Calculated properties

the aqueous cleavage of the Ge-O bond of Ge(GeH3)3-OH (a cluster model of germanium) by HF with H3O⁺ (3 further explicit waters, etchant at 1 mol/L, its parts already together, associative path) was studied in LC-ωPBE-D3(BJ)/SMD//B3LYP-D4 (remark: this method missed its lab check), where its ΔG‡ at 25 °C (maximum rise in G from the reactants or any prior minimum) equals 15.5 kJ mol⁻¹ and its lg(k/s⁻¹) per bond from Eyring theory at 25 °C and c(preassociated etchant) = 1 mol/L equals 10.1. B on Si's site next to P on Si's site in alpha-quartz SiO2 (P3221) (in its lowest form at each charge) was studied in HSE06 (remark: not checked against measurements), where its Ω_rel at q = 0 equals -15.3 Å3, its slope of the defect formation energy versus biaxial strain in the (001) plane (tensile positive) for charge state 0 equals 59 meV/%, its strain derivative of the defect formation energy for uniaxial stress along [100] (tensile strain positive), charge state 0, minimum over defect orientations equals 15 meV/% and its maximum ∂E_form/∂ε over orientations, uniaxial tension along [100] with lateral relaxation, charge state 0 equals 40 meV/%. Within optB88-vdW//PBE0-D3(BJ), the gas-phase reaction Al(N(CH3)2)2(Me-amd) → Al(N(CH3)2)2 + Me-amd (Me-amd: N,N'-dimethylacetamidinate) (remark: not checked against measurements) is found to have a ΔHr(T = 298 K) of 456.6 kJ mol⁻¹. Within ωB97X-D3(BJ), the first-order saddle point on the gas-phase potential energy surface for MoO2Br2 + Si(OH)(OSiH3)3 → MoO2(OH)Br + SiBr(OSiH3)3 (singlet path; second reactant: a molecular model of a lone silanol; surface modeled: silica) is found to have an abs(ν_imag) of 93 1/cm and a total Hirshfeld charge of the reactant 1 fragment of 0.09 e. A random distribution of B on the Si sublattice of titanium disilicide (TiSi2) (Fddd) (6.2 per 100 lattice sites, or 9% of the Si sites) was studied in PBEsol, where its root mean square deviation (RMSD) of atomic positions from the lattice sites equals 0.15 Å and its largest principal strain against the perfect crystal at equal volume (in any cell, uncertain by up to 2 points) equals 0.4 %. Within PBEsol, rutile-type TiO2 with 1 substitutional Ca on the Ti sublattice and 1 vacancy on the O sublattice per 12-formula-unit cell (lowest arrangement found, stress-free, space group P1) (remark: not checked against measurements; the rutile cell is partly reconstructed; the rutile cell can't hold a distortion that may lower it) is found to have a frequency of the lowest optical mode at Γ in the 35-atom cell without LO-TO splitting of 39 1/cm and a highest optic-mode wavenumber at the Brillouin-zone centre (cell of 35 atoms, LO–TO splitting omitted) of 881 1/cm. Within PBE0-D3(BJ)//ωB97X-D3(BJ), the gas-phase dissociative electron attachment e⁻ + Si(NH2)(OMe) → Si(NH2)⁻ + OCH3 (remark: not checked against measurements; a ground state's spin is unsure) is found to have a minimum energy thermochemically required for the reaction at 0 K of 4.25 eV. Within PBEsol ΔSCF on r2SCAN+rVV10 geometries, an N atom (in C9H24NO3Si, which has no bond to the surface; bonded to 3 H and C; donating an H bond to O) of reacted (3-aminopropyl)triethoxysilane (turned into C9H24NO3Si (with H from the slab, with no bond to the surface)) on Ru(0001) with 1 ML of H in fcc sites (coverage 0.63 per nm²) (remark: not checked against measurements; other products may be lower; a charge-transfer final state, so the main line may lie higher) is found to have a core-level N 1s binding-energy shift (relative to N bonded to 2 H and C in gaseous APTES, after adding the adsorbate-free surface's work function) of 2.23 eV. aluminum in place of an niobium atom in amorphous NbN (mean over sites) was studied in RPBE on r2SCAN geometries (remark: not checked against measurements; a learned potential made the glass; sites were chosen for an easy hop of the host's atom), where its vacancy binding energy, Eb, with a neighbouring Nb vacancy (positive if attractive) equals 0.02 eV, its Em into a neighbouring V_Nb equals 0.60 eV and its vacancy-hop activation energy relative to Nb self-diffusion (migration barrier difference minus binding energy) equals -0.99 eV. Within HSE06 on r2SCAN+rVV10 geometries, cubic rocksalt (B1) GaN with magnesium and niobium substituting 4.17% and 2.08% of the cations, respectively (stress-free, one quasi-random Ga45Mg2NbN48 cell) (remark: the same calculation in r2SCAN+rVV10 missed its lab check) is found to have a ΔE vs. wurtzite (B4) of 856.3 meV per formula unit. the reaction Mo(s) + H2O2(g) → MoO2(s) + H2(g) was studied in optB88-vdW//rev-vdW-DF2 (remark: not checked against measurements), where its reaction energy (electronic) equals -5.19 eV, its reaction free energy at 200 °C with each gas at 1 bar equals -5.03 eV, its reaction free energy at 300 °C with each gas at 1 bar equals -4.96 eV and its reaction free energy at 400 °C with each gas at 1 bar equals -4.90 eV. Within B2GP-PLYP-D3(BJ)//ωB97X-D3(BJ), the gas-phase dissociative ionization e⁻ + InH2F → InHF + H⁺ + 2 e⁻ (remark: not checked against measurements) is found to have a minimum energy thermochemically required for the reaction at 0 K of 16.41 eV. An O atom (neighbours Zn at 1.90 Å (which has 4 O), Zn at 1.90 Å (4 O), In at 2.10 Å (5 O)) in amorphous In-Ga-Zn oxide (In:Ga:Zn = 1:1:4) (defect-free, quenched sample 1, 1 eV broadening, energy scale calibrated to ZnO's measured peak) was studied in r2SCAN with a full core hole (remark: not checked against measurements; a learned potential made the glass), where its O K-edge σ_abs at peak 1 of 4 equals 0.92 Mb, its O K-edge XAS intensity at the top of peak 2 of 4 (as a cross section) equals 0.78 Mb, its O K-edge NEXAFS cross section at the 3rd of 4 maxima equals 0.65 Mb and its cross section at the 4th of 4 maxima in the O K-edge XANES equals 0.46 Mb. The Na(i) defect in monoclinic zirconium dioxide (with the pure elements as reservoirs) was studied in rev-vdW-DF2 with HSE06 band edges (remark: a lower state may be missing; not checked against measurements), where its ΔHf (EF = E_VBM + Eg/2) equals 0.88 eV and its lowest-formation-energy charge state at midgap equals 1 e. Within transition-state theory on ωB97M-V//r2SCAN+rVV10, Mo(CO)6 adsorbed on a full inhibitor layer of hexafluoroacetylacetone (enol) (bound by Hhfac + NH2* → C5HO2F6* + NH3; 1.7 per nm²), less one molecule per cell, on amorphous Si3N4 with 4.3 NH2 and 4.3 NH per nm² (1.16 nm² cell) (remark: not checked against measurements; one patch of a glass that a learned potential made; the slab has a lower form; with estimated vibrations) is found to have an Arrhenius desorption activation energy of the intact molecule at 250 °C of 0.68 eV, a log10 of the molecular desorption rate constant in s⁻¹ at 150 °C of 8.3, a log10 of the molecular desorption rate constant in s⁻¹ at 250 °C of 9.9 and a log10 of the molecular desorption rate constant in s⁻¹ at 350 °C of 10.9. The V(Si)-B(Si) associate in 4H-silicon carbide (on the hexagonal site of Si and the hexagonal site of Si, net spin 3 μB at charge -2 and 2 μB at charge -3, in a metastable form at charge -3) was studied in HSE06 (remark: the spin is unsure; the pair isn't bound at some charges), where its transition level ε(-3/-2) measured from the VBM equals 2.72 eV and its transition level ε(-3/-2) measured down from the CBM equals 0.42 eV. Within HSE06, the Se(Si) defect in zinc-blende Si0.5Ge0.5 (an ordered alloy, net spin 0 μB at charge +2 and 1 μB at charge +1) (remark: such energies were too low in their lab check) is found to have a vertical optical emission energy, conduction band to defect, charge +2 before capture of 0.63 eV, an optical ionization energy (vertical) for electron detrapping from charge +1 of 0.70 eV, a vertical emission energy for radiative capture of a hole by the defect in charge state +1 of 0.40 eV and a vertical hole photoionization energy of the defect in charge state +2 of 0.46 eV. Y-doped wurtzite AlN with Y on 25% of cation sites, confined to alternate (0001) planes (stress-free, Al36Y12N48 cell, single domain) was studied in HSE06 (remark: not checked against measurements), where its C11 equals 281 GPa, its C12 equals 123 GPa, its C13 equals 117 GPa, its C33 equals 273 GPa and its C44 equals 68 GPa. Within PBE0-D3(BJ)/SMD//B3LYP-D4, Sn silicate Sn-O scission by HF with H3O⁺ (aqueous, cluster model Sn(OH)3-OSi(OH)3) (3 further explicit waters, etchant at 1 mol/L, its parts already together, a path on which the metal first binds the new group) (remark: this method missed its lab check; the metal has fewer neighbors than in many solids, so may react far more easily than its film; the metal may hold too few waters; ωB97M-V's barriers on metals are below measured ones; forms with a further bridge, which can be much lower, were left out) is found to have a ΔG‡ at 25 °C (maximum rise in G from the reactants or any prior minimum) of 60.8 kJ mol⁻¹ and a lg(k/s⁻¹) per bond from Eyring theory at 25 °C and c(preassociated etchant) = 1 mol/L of 2.1. magnesium oxide (MgO) (Fm-3m) (in shear on (001) along [110], other stresses relaxed) was studied in RPBE (remark: the same calculation in r2SCAN missed its lab check), where its ideal shear strength (first maximum of the true stress) equals 20.5 GPa. Within HSE06 on r2SCAN geometries, an O atom (neighbours Ga at 1.85 Å (which has 4 O), Ga at 1.86 Å (4 O), Zn at 1.90 Å (3 O); 2.54 Å from the defect) at interstitial H (charge 0; as H on metal; nearest metals Zn at 1.7 Å, In at 2.6 Å, In at 2.8 Å, In at 3.0 Å and Ga at 3.2 Å) in amorphous InGaZnO4 of low density (4.75 g/cm³) (remark: a learned potential made the glass; the structure isn't a minimum in HSE06; this form is never the stable one in HSE06) is found to have a one-third of the trace of the ¹⁷O hyperfine tensor of -17.4 MHz, a ¹⁷O hyperfine coupling Axx (smallest-magnitude principal value) of -1.0 MHz, a ¹⁷O hyperfine coupling Ayy (intermediate-magnitude principal value) of -1.4 MHz and a principal ¹⁷O HFCC (largest in magnitude) of -49.8 MHz. Within CCSD(T)//ωB97X-D3(BJ), the gas-phase dissociative ionization e⁻ + SiH3(OEt) → SiH3 + OEt⁺ (rearranged) + 2 e⁻ (remark: not checked against measurements) is found to have a minimum energy thermochemically required for the reaction at 0 K of 11.05 eV. ytterbium-doped zinc blende AlN, 25 at.% on the cation sublattice (stress-free, one quasi-random Al36Yb12N48 cell) was studied in r2SCAN+rVV10 (remark: not checked against measurements), where its ΔE vs. wurtzite (B4) equals 110.9 meV per formula unit. SiCl3CH2CHCH2(ads) → SiCl2CH2CHCH2(ads) + Cl(ads) on Si-terminated NiSi2(111) was studied in rev-vdW-DF2 (remark: not checked against measurements), where its energy of reaction with all species adsorbed separately equals -0.85 eV. Within r2SCAN, an O atom (bonded to 1 In and 2 Zn at 1.89 to 2.12 Å) in amorphous In-Ga-Zn oxide (In:Ga:Zn = 2:2:1) (defect-free, quenched sample 2) (remark: such values missed their lab check; a learned potential made the glass) is found to have a ¹⁷O quadrupolar coupling constant C_Q of 4.65 MHz and a η (EFG) of 0.53. Within r2SCAN, a Zn atom (bonded to 5 O at 1.97 to 2.38 Å) in amorphous InGaZnO_x (In/Ga/Zn molar ratio 1/1/2) (defect-free, quenched sample 5) (remark: such values missed their lab check; a learned potential made the glass) is found to have a ⁶⁷Zn C_Q of -11.8 MHz and a η (EFG) of 0.52. the prereaction complex for gas-phase formation of RhH(CH3)Cl(PF3)2 from RhCl(PF3)2 and CH4 by oxidative addition (OA) (singlet) was studied in ωB97X-D3(BJ), where its r(C–H) of the scissile bond equals 1.12 Å, its Mayer bond order for the carbon–hydrogen bond that undergoes cleavage in the reaction equals 0.88, its r(Rh–C) for the bond made in the reaction equals 2.46 Å, its bond order (Mayer) of the Rh–C bond formed on going from reactants to products equals 0.23, its r(Rh–H) for the bond made in the reaction equals 2.10 Å and its bond order (Mayer) of the Rh–H bond formed on going from reactants to products equals 0.13. Within rev-vdW-DF2//r2SCAN+rVV10, the reaction Fe* + 2 Cl* + Hacac(g) → Fe vacancy + FeCl(acac)(g) + HCl(g) at a top Fe atom (originally bonded to 5 Cl) on FeCl2 surface with (10-14) orientation (1.50 nm² cell) (remark: r2SCAN+rVV10 missed its lab check on which materials etch; includes a rearrangement of the surface; its electronic state is in doubt; the vacancy's form may be peculiar to r2SCAN+rVV10) is found to have an overall reaction energy, normalised to the number of atoms removed of 1.23 eV. Within r2SCAN+rVV10//rev-vdW-DF2, the decomposition of surface-bound BHN(CH3)2 to surface-bound BN(CH3)2 and hydrogen adatom on Mo(111) (remark: the same calculation in rev-vdW-DF2 missed its lab check) is found to have a reaction barrier measured from the adsorbed reactant of 0.23 eV. Within LAK on r2SCAN geometries, a Zn atom (neighbours O at 1.97, 2.00, 2.01 and 2.05 Å; H at 1.78 Å; nearest metal Zn at 2.62 Å; 1.78 Å from the defect) at interstitial H (charge 0; as H on metal; nearest metals Zn at 1.8 Å, Zn at 1.8 Å, Zn at 2.0 Å, Zn at 2.6 Å and Ga at 2.8 Å) in amorphous oxide of Ga and Zn in the atomic ratio 1:2 (remark: a learned potential made the glass; the structure isn't a minimum in HSE06; the isotropic part lacks core polarization; this form is never the stable one in HSE06) is found to have an a_iso(⁶⁷Zn) of -43.3 MHz, a principal ⁶⁷Zn HFCC (smallest in magnitude) of -33.7 MHz, an intermediate-magnitude principal component of the zinc-67 hyperfine interaction of -36.3 MHz and a ⁶⁷Zn hyperfine principal value (largest in magnitude) of -59.8 MHz. the Fe–La pair (neutral atoms, isolated) (lowest electronic state found, relative to the separate atoms) was studied in scalar-relativistic MP2 (remark: not checked against measurements), where its two-body interaction energy at 0.45 Å separation equals 2978.8 eV, its two-body interaction energy at 0.5 Å separation equals 2119.4 eV, its two-body interaction energy at 0.6 Å separation equals 1145.3 eV, its two-body interaction energy at 0.7 Å separation equals 665.6 eV, its two-body interaction energy at 0.8 Å separation equals 392.5 eV and its two-body interaction energy at 0.9 Å separation equals 228.7 eV. Within PBEsol (partly with r2SCAN force constants) + T-matrix and Boltzmann transport, the Mg(Al) defect in zinc-blende aluminum phosphide (F-43m) (charge -1, no free-carrier scattering, 1e20 defects/cm³) (remark: the same calculation in r2SCAN missed its lab check on dopants that give free carriers) is found to have an average phonon-defect scattering rate at 1 THz due to the mass difference only of 0.00042 ns⁻¹, an average phonon-defect scattering rate at 1.5 THz due to the mass difference only of 0.0024 ns⁻¹, an average phonon-defect scattering rate at 2 THz due to the mass difference only of 0.0091 ns⁻¹, an average phonon-defect scattering rate at 3 THz due to the mass difference only of 0.10 ns⁻¹, an average phonon-defect scattering rate at 4 THz due to the mass difference only of 0.53 ns⁻¹ and an average phonon-defect scattering rate at 6 THz due to the mass difference only of 0.75 ns⁻¹.